DFT results

We ran r2SCAN meta-GGA on C$_2$HfV$_2$ (space group R$\bar{3}$m) (+3% uniaxial strain along [11-20]) and found that its lattice constant c is 21.40 Å, its density is 8.581 g/cm³, its mean distance to the nearest neighbour is 2.074 Å, its shortest distance from V to its first shell of neighbours is 2.024 Å, its longest distance from V to its first shell of neighbours is 2.062 Å and its mean transverse strain is -0.626 %. We ran r2SCAN meta-GGA on CdSSn (space group P3m1) (remark: doubtful) and found that its lattice constant c is 5.461 Å. When AlAs$_2$In$_3$Sb$_2$ (space group P$\bar{4}$m2) (+1.2% uniaxial strain along [100]) is calculated with r2SCAN meta-GGA, the lattice constant c is 12.32 Å, the density is 5.258 g/cm³, the mean distance to the nearest neighbour is 2.667 Å, the shortest distance from In to its first shell of neighbours is 2.674 Å, the longest distance from In to its first shell of neighbours is 2.801 Å and the mean transverse strain is -0.333 %. We ran HSE06 hybrid DFT on beta-Br$_3$CsPb (-3% uniaxial strain along [100]) and found that its lattice constant c is 6.054 Å, its density is 4.709 g/cm³, its mean distance to the nearest neighbour is 3.148 Å, its shortest distance from Pb to its first shell of neighbours is 2.995 Å, its longest distance from Pb to its first shell of neighbours is 3.027 Å and its mean transverse strain is 1.045 %. As measured, unstrained Br3CsPb (orthorhombic, Pnma) has a density of 4.87 g/cm³ (300 K). When Ge$_2$Li (space group R$\bar{3}$m) is calculated with DFT (PBEsol) (remark: doubtful), the lattice constant c is 13.05 Å. We ran HSE06+D3 on SSe (space group P1) (+3% biaxial strain in the (001) plane) and found that its lattice constant c is 9.205 Å, its density is 3.005 g/cm³, its mean distance to the nearest neighbour is 2.143 Å, its shortest distance from S to its first shell of neighbours is 2.031 Å, its longest distance from S to its first shell of neighbours is 2.205 Å and its strain normal to the (001) plane is -0.323 %. As measured, unstrained SSe (phase not stated) has a density of 3.29 g/cm³. When TaC (space group P-62m) (-1% biaxial strain in the (10-10) plane) is calculated with r2SCAN meta-GGA, the lattice constant c is 2.971 Å, the density is 13.21 g/cm³, the mean distance to the nearest neighbour is 2.156 Å, the shortest distance from C to its first shell of neighbours is 2.134 Å, the longest distance from C to its first shell of neighbours is 2.208 Å and the strain normal to the (10-10) plane is 1.697 %. In the lab, unstrained TaC (NaCl type, Fm-3m) shows a density of 14.5 g/cm³ (X-ray density). We ran r²SCAN+D3(BJ) on NbS2 (space group R-3m) (-2% uniaxial strain along [11-20]) and found that its lattice constant c is 18.19 Å, its density is 4.439 g/cm³, its mean distance to the nearest neighbour is 2.465 Å, its shortest distance from S to its first shell of neighbours is 2.465 Å, its longest distance from S to its first shell of neighbours is 2.474 Å and its mean transverse strain is 0.418 %. As measured, unstrained NbS2 (rhombohedral, R3m) has a density of 4.4 g/cm³ (298 K).